Y₂CoNiO₆ (space group R-3, rhombohedral), Zn_Ni, on 1 of 4 sublattice sites
functional: DFT (r2SCAN)
calculated E_gap (HOMO-LUMO): 0.293 eV

TiHf₂NbO₈ (space group Cmmm, orthorhombic)
functional: MS-PBEl
calculated bandgap energy: 0.34 eV

ZnTiNb₂O₈ (space group P2, monoclinic), Vac_O⁰ (site 3 of 4), 24-atom cell, μ_i = μ_i(pure element)
functional: r²SCAN+rVV10
defect formation enthalpy ΔH_f: 5.99 eV

Pu₄O₄ICl₃ (space group I4mm, tetragonal)
functional: DFT (r2SCAN)
cell volume per atom: 21.0 Å^3/atom

TiRh4ZnInGa (space group I-4m2)
functional: DFT-PBEsol
E_form: -0.65 eV/atom

Ti₃In (space group Pm-3m, cubic), (1 1 1) facet, t_film = 4.7 Å
functional: r²SCAN+SOC
surface energy γ: 1.74 J/m^2

Sc₂Ni₃Sn₂ (space group R3m, rhombohedral), Vac_Ni⁰ (8-fold site), 28-atom cell, μ_i = μ_i(pure element)
functional: DFT (LDA)
remark: doubtful: it includes the strain energy of another functional's geometry
defect formation enthalpy ΔH_f: 1.16 eV

Ba4CaAg (space group P4/mmm), (110) surface, 11.6 Å film
functional: hybrid DFT (HSE06)
calculated bandgap energy: 0.00 eV

FrRbK₂Br₄ (space group P2/m, monoclinic)
functional: DFT-PBEsol
remark: doubtful
m_h* (harmonic average over directions): 1.352 m0

Zr2CrZn (space group P4/mmm), (110) surface, 9.2 Å film
functional: r²SCAN+rVV10
total magnetic moment per atom: 0.44 μB per atom

MgSi₂O₅ (space group Cmcm, orthorhombic), (0 0 1) facet, t_film = 4.8 Å
functional: MS0
EA: 3.76 eV

Sc2HfN3 (space group P-3m1), neutral C interstitial, 24-atom cell
functional: DFT (r2SCAN)
density of states N(E) averaged over approximately E_F ± 0.4 eV: 0.177 states/eV per atom

Ga₂V₂O₇ (space group C2/m, monoclinic), (0 1 0) facet, t_film = 8.5 Å
functional: hybrid DFT (HSE06)
maximum local spin moment: 1.003 μB

Sr2PdIn2Sn4 (space group I4/mmm), (101) surface, 5.7 Å film
functional: hybrid DFT (HSE06)
work function: 3.22 eV

Cu3AgCd2Ge2Te8 (space group C2)
functional: DFT-PBEsol
E_form: -0.12 eV/atom

SnCl₂ (space group C2/m, monoclinic)
functional: DFT (r2SCAN)
m_h* (harmonic average over directions): 1.585 m0